First-principles data

At the optB88-vdW//rev-vdW-DF2 level, adsorbed MoCl$_{5}$ on Si-terminated Mo$_{3}$Si(110) carrying 17.7 pre-adsorbed Mo per nm² (1.35 nm² cell) (remark: the same calculation in rev-vdW-DF2 missed its lab check on clean surfaces; an adsorbed state may be short-lived; it may split as it lands) shows an adsorption energy (negative values indicate binding) of -7.98 eV.
According to RPBE//rev-vdW-DF2, Ru(tmm)(CO)3 adsorbed on Al-terminated RuAl(100) precovered with 6.2 CH3 per nm² (1.61 nm² cell, tmm: trimethylenemethane) (remark: the same calculation in rev-vdW-DF2 missed its lab check on clean surfaces) has an adsorption energy (negative values indicate binding) of 0.54 eV and a weakening of adsorption relative to the clean surface (positive if weaker) of 0.80 eV.
According to ωB97M-V//r²SCAN+rVV10, AlMe2(OiPr) adsorbed on bare GaN(10-10) (coverage 1.01 per nm², intact) (remark: not checked against measurements; counts from the monomer, though the vapour can be largely dimers; at best metastable, as a reacted form is lower in r2SCAN+rVV10) has an E$_{ads}$ (negative for stable adsorption) of -3.65 eV.
At the HSE06-D3//r²SCAN+rVV10 level, CO$_{2}$/m-HfO$_{2}$(001) (clean surface) (coverage 0.95 per nm², intact) (remark: the surface is metastable, as it has a lower form) shows an E$_{ads}$ (negative for stable adsorption) of -2.27 eV.
According to RPBE//rev-vdW-DF2, adsorbed SiH$_{3}$N(CH$_{3}$)$_{2}$ on Si-terminated NbSi$_{2}$(10$\bar{1}$2) carrying 16.9 pre-adsorbed Nb per nm² (1.53 nm² cell) (remark: the same calculation in rev-vdW-DF2 missed its lab check on clean surfaces; the surface itself rearranges; the layer rearranges into a lower form than its reference; an adsorbed state may be short-lived; it may split as it lands; the layer is metastable) has an adsorption energy (negative values indicate binding) of -2.17 eV.
According to optB88-vdW//rev-vdW-DF2, N$_{2}$O* on CH$_{2}$CHCH$_{2}$-precovered Rh(111), 3.0 CH$_{2}$CHCH$_{2}$ nm⁻² (1.01 nm² cell) (remark: the same calculation in rev-vdW-DF2 missed its lab check on clean surfaces) has an adsorption energy (negative values indicate binding) of -0.80 eV and a weakening of adsorption relative to the clean surface (positive if weaker) of -0.23 eV.
According to rev-vdW-DF2, CH$_{3}$CH$_{2}$I* on F-precovered Ir(111), 11.6 F nm⁻² (1.03 nm² cell) (remark: this method missed its lab check on clean surfaces) has an adsorption energy (negative values indicate binding) of -2.38 eV and a weakening of adsorption relative to the clean surface (positive if weaker) of -1.21 eV.
At the RPBE//rev-vdW-DF2 level, SiH2Cl2 adsorbed on Si-terminated tetragonal WSi2(112) precovered with 4.0 N(CH3)2 per nm² (1.24 nm² cell) (remark: the same calculation in rev-vdW-DF2 missed its lab check on clean surfaces) shows an adsorption energy (negative values indicate binding) of 0.30 eV and a weakening of adsorption relative to the clean surface (positive if weaker) of 0.13 eV.
According to HSE06-D3//r²SCAN+rVV10, ZrCp(NMe2)3 adsorbed on Si(111), with one Cl on each top Si atom (coverage 0.87 per nm², intact) (remark: not checked against measurements; the gap nearly closes, so it's sensitive to the cell and method) has an E$_{ads}$ (negative for stable adsorption) of -0.66 eV.
According to rev-vdW-DF2, Ti(NMe2)4 adsorbed on bare Pt(111) (coverage 0.94 per nm², intact) (remark: the same calculation in r2SCAN+rVV10 missed its lab check) has an E$_{ads}$ (negative for stable adsorption) of -2.89 eV.
At the optB88-vdW//rev-vdW-DF2 level, SiCl$_{2}$F$_{2}$ on the mixed cobalt/silicon-terminated CoSi$_{2}$ (110) surface (remark: the same calculation in rev-vdW-DF2 missed its lab check) shows an adsorption energy (negative values indicate binding) of -0.44 eV and an E$_{form}$ using HF, SiH$_{4}$, HCl and H$_{2}$ gases as references of -4.73 eV.
According to optB88-vdW//rev-vdW-DF2, N2O adsorbed on Mo(110) precovered with 1.7 PhEt per nm² (1.75 nm² cell, PhEt: ethylbenzene) (remark: the same calculation in rev-vdW-DF2 missed its lab check on clean surfaces; it may split as it lands; the search may have missed a lower arrangement of the layer) has an adsorption energy (negative values indicate binding) of -3.04 eV.
According to RPBE, atomic N adsorbed on Cu(100), with half a layer of Cl in fourfold hollows (c(2×2)) (coverage 0.99 per nm²) (remark: not checked against measurements) has an E$_{ads}$ (negative for stable adsorption) of -2.84 eV and an adsorption energy per half N$_{2}$ molecule consumed, free N$_{2}$ as reference of 2.23 eV.
According to RPBE//rev-vdW-DF2, H2 adsorbed on Al/Co-terminated CoAl(110) precovered with 6.6 H per nm² (0.91 nm² cell) (remark: the same calculation in rev-vdW-DF2 missed its lab check on clean surfaces; a stray imaginary mode, so a lower structure may lie near; an adsorbed state may be short-lived; only a state on top of the layer, and a chemisorbed one may have been missed) has an adsorption energy (negative values indicate binding) of 0.01 eV.
At the RPBE//rev-vdW-DF2 level, CH$_{3}$CH(CH$_{3}$)OH* on O-precovered Ru(0001), 9.8 O nm⁻² (1.02 nm² cell) (remark: the same calculation in rev-vdW-DF2 missed its lab check on clean surfaces) shows an adsorption energy (negative values indicate binding) of -0.24 eV and a weakening of adsorption relative to the clean surface (positive if weaker) of -0.22 eV.
According to r²SCAN+rVV10, NF3 adsorbed on Si0.5Ge0.5(100), with OH on each dimer's Si and H on its Ge, on alternate sides of the row (coverage 0.82 per nm², intact) (remark: not checked against measurements; one random arrangement of the alloy; at best metastable, as a reacted form is lower in r2SCAN+rVV10) has an E$_{ads}$ (negative for stable adsorption) of -0.25 eV.